Computed values

Formula	Symmetry	System	Theory	Electron work function [eV]	experimental value
Fe2Co2PtNi	Amm2	(010) surface, 3.6 Å film	PBEsol	4.86	-
rutile MoO2	P42/mnm	(100) surface, 7.0 Å film	PBE	4.69	MoO2 (P21/c): work function = 5.9 eV (photoemission spectroscopy)
Co (cobalt)	-	(0001)-oriented film, about 8 Å thick, with Pd for the outermost Co	PBEsol	5.20	-
MoZrN2(11-20)	P-6m2, hexagonal	7.5 Å film	PBE	3.64	-